Within PBE, chromous orthosilicate (space group Fddd, no. 70) is found to have a mass density of 4.12 g cm⁻³, an E_hull (compound itself excluded from the hull) of 191 meV per atom and a cohesive energy of 5.56 eV per atom.
Eu5Ge3 (space group I4/mcm, no. 140) was studied in PBE, where its mass density equals 7.01 g cm⁻³, its E_hull (compound itself excluded from the hull) equals -16 meV per atom, its cohesive energy equals 3.27 eV per atom and its DOS at the Fermi level equals 1.05 per eV per atom.
Ag3SbTe3 (space group R-3) was studied in r²SCAN+rVV10, where its mass density equals 7.23 g cm⁻³, its E_hull (compound itself excluded from the hull) equals 36 meV per atom and its cohesive energy equals 2.89 eV per atom.
hexagonal Na3P (space group P63/mmc) was studied in PBE, where its mass density equals 1.75 g cm⁻³, its E_hull (compound itself excluded from the hull) equals -124 meV per atom and its cohesive energy equals 2.04 eV per atom. In the lab, it shows a density of 1.74 g/cm³ (Na3As type, 298 K).
Within r2SCAN, HgMn4Te4 (space group I4/mmm) is found to have a mass density of 5.51 g cm⁻³ and a cohesive energy of 3.01 eV per atom.
Within r2SCAN, Cu3O4Tl2 (space group I4/mmm, no. 139) is found to have a mass density of 7.18 g cm⁻³, an E_hull (compound itself excluded from the hull) of 60 meV per atom, a cohesive energy of 3.68 eV per atom and a DOS at the Fermi level of 0.24 per eV per atom.
Within PBE, PbSb2O6-type calcium metaantimonate is found to have a mass density of 5.03 g cm⁻³, an E_hull (compound itself excluded from the hull) of -102 meV per atom and a cohesive energy of 4.74 eV per atom.
Within PBE, InLu3O (space group Pm-3m, no. 221) is found to have a mass density of 10.66 g cm⁻³, a cohesive energy of 4.88 eV per atom and a DOS at the Fermi level of 0.69 per eV per atom.
Within r2SCAN, brannerite-type magnesium metavanadate is found to have a mass density of 3.65 g cm⁻³ and a cohesive energy of 5.78 eV per atom.
brezinaite (Cr3S4) (space group C2/m, no. 12) was studied in r2SCAN, where its mass density equals 3.90 g cm⁻³ and its DOS at the Fermi level equals 0.17 per eV per atom. Experimentally, it has a density of 4.12 g/cm³ (brezinaite, X-ray density).
antimony telluride iodide (space group C2/m, no. 12) was studied in PBE, where its mass density equals 5.24 g cm⁻³, its E_hull (compound itself excluded from the hull) equals 18 meV per atom and its cohesive energy equals 2.38 eV per atom. Experiment gives SbTeI (orthorhombic) a density of 5.96 g/cm³ (X-ray density).
CuFe2Li7O10 (space group P-1, no. 2) was studied in r²SCAN+U, where its mass density equals 3.85 g cm⁻³ and its E_hull (compound itself excluded from the hull) equals 13 meV per atom.
RuIrP (space group F-43m) was studied in r2SCAN, where its mass density equals 12.75 g cm⁻³, its cohesive energy equals 6.04 eV per atom and its DOS at the Fermi level equals 0.81 per eV per atom.
Within r2SCAN, La3WN5 (space group P63mc) is found to have a mass density of 7.49 g cm⁻³, an E_hull (compound itself excluded from the hull) of 161 meV per atom and a cohesive energy of 6.13 eV per atom.
Within r²SCAN+U, eldfellite (sodium ferric sulfate) is found to have a mass density of 3.05 g cm⁻³.
Within r²SCAN+rVV10, Br4MgPb (space group P2/c, no. 13) is found to have a mass density of 5.14 g cm⁻³, an E_hull (compound itself excluded from the hull) of 50 meV per atom and a cohesive energy of 3.14 eV per atom.
Within r²SCAN+rVV10, BeOs2Ti6 (space group I4/mmm, no. 139) is found to have a mass density of 8.34 g cm⁻³, an E_hull (compound itself excluded from the hull) of 75 meV per atom, a cohesive energy of 5.97 eV per atom and a DOS at the Fermi level of 0.94 per eV per atom.
Within r²SCAN+rVV10, Cs6Fe2O5 (space group Cm, no. 8) is found to have a mass density of 5.06 g cm⁻³, an E_hull (compound itself excluded from the hull) of -6 meV per atom and a cohesive energy of 3.69 eV per atom.
KIF4 (space group Pm-3m) was studied in PBE, where its mass density equals 2.47 g cm⁻³, its E_hull (compound itself excluded from the hull) equals 24 meV per atom and its cohesive energy equals 3.06 eV per atom.
Within r2SCAN, CuFeLiS2 (space group P2_1/m, no. 11) is found to have a mass density of 4.05 g cm⁻³, an E_hull (compound itself excluded from the hull) of 39 meV per atom and a cohesive energy of 3.95 eV per atom.
Within r²SCAN+U, manganese(III) arsenate (space group P-1, no. 2) is found to have a mass density of 3.88 g cm⁻³.
La-326 (space group I4/mmm, no. 139) was studied in r2SCAN, where its mass density equals 6.90 g cm⁻³, its E_hull (compound itself excluded from the hull) equals 53 meV per atom, its cohesive energy equals 6.25 eV per atom and its DOS at the Fermi level equals 0.14 per eV per atom.
Within r2SCAN, dibismuth triselenide (space group R-3c, no. 167) is found to have a mass density of 6.91 g cm⁻³, an E_hull (compound itself excluded from the hull) of 65 meV per atom and a cohesive energy of 2.80 eV per atom. Experiment gives Bi2Se3 (R-3m) a density of 7.66 g/cm³ and a cohesive energy of 2.62 eV per atom (heats of formation).
B2OsY (space group Pnma, no. 62) was studied in r2SCAN, where its mass density equals 10.03 g cm⁻³, its E_hull (compound itself excluded from the hull) equals -5 meV per atom, its cohesive energy equals 6.78 eV per atom and its DOS at the Fermi level equals 0.36 per eV per atom.
Within r2SCAN, Li8S7Sb2 (space group P2, no. 3) is found to have a mass density of 2.39 g cm⁻³, an E_hull (compound itself excluded from the hull) of 71 meV per atom and a cohesive energy of 3.36 eV per atom.
Mg3Pt4Cd (space group P4/mmm) was studied in r2SCAN, where its mass density equals 12.63 g cm⁻³, its cohesive energy equals 4.40 eV per atom and its DOS at the Fermi level equals 0.225 per eV per atom.
Within r²SCAN+U+rVV10, FI3Mn2 (space group C2, no. 5) is found to have a mass density of 4.54 g cm⁻³ and an E_hull (compound itself excluded from the hull) of 109 meV per atom.
NiAs-type PtSb (space group P63/mmc) was studied in r2SCAN, where its mass density equals 12.59 g cm⁻³, its E_hull (compound itself excluded from the hull) equals 7 meV per atom, its cohesive energy equals 4.54 eV per atom and its DOS at the Fermi level equals 0.45 per eV per atom.
Within PBE, RbSbSiS4 (space group P21) is found to have a mass density of 2.97 g cm⁻³, an E_hull (compound itself excluded from the hull) of -32 meV per atom and a cohesive energy of 3.66 eV per atom.
Rb2LiIrBr6 (space group Fm-3m) was studied in r²SCAN+rVV10, where its mass density equals 5.01 g cm⁻³ and its cohesive energy equals 3.25 eV per atom.
La2Dy4O9 (space group Cm) was studied in r2SCAN, where its mass density equals 8.04 g cm⁻³ and its E_hull (compound itself excluded from the hull) equals 35 meV per atom.
KO3Os (space group P6_3/mmc, no. 194) was studied in r2SCAN, where its mass density equals 6.91 g cm⁻³, its E_hull (compound itself excluded from the hull) equals 15 meV per atom and its cohesive energy equals 4.96 eV per atom.